crystal & symmetry & case & functional & nearest-neighbour C–O distance, charge state +4 [angstrom] & nearest-neighbour C–O distance, charge state +1 [angstrom] \\
\hline
ordered Hf$_{0.5}$Zr$_{0.5}$O$_{2}$ & P-1 & C interstitial (C$_{i}$), chemically ordered alloy & r2SCAN & 1.28 & 1.41 \\